Calculated properties

With CCSD(T)//ωB97X-D3(BJ), we obtain for the gas-phase electron-impact dissociative ionization MoH2Cl4 + e⁻ → Cl⁺ + MoH2Cl3 + 2e⁻ (remark: not checked against measurements; some of this molecule's thresholds have a large triples correction; the neutral has a lower form) a thermochemical threshold energy at 0 K of 14.84 eV.

With PBE0-D3(BJ)//ωB97X-D3(BJ), we obtain for the gas-phase dissociative ionization e⁻ + MoCp(allyl) → MoCp + allyl⁺ + 2 e⁻ (remark: not checked against measurements; a ground state's spin is unsure) a thermochemical threshold energy at 0 K of 11.80 eV.

With CCSD(T)//ωB97X-D3(BJ), we obtain for the gas-phase dissociative ionization e⁻ + MoO2F2 → MoO2F⁺ + F + 2 e⁻ (remark: not checked against measurements; some of this molecule's thresholds have a large triples correction) a thermochemical threshold energy at 0 K of 15.11 eV.

Calculations on the gas-phase DI channel e⁻ + HfH2F2 → 2e⁻ + HfHF2⁺ + H with CCSD(T)//ωB97X-D3(BJ) (remark: not checked against measurements) yield a thermochemical threshold energy at 0 K of 11.11 eV.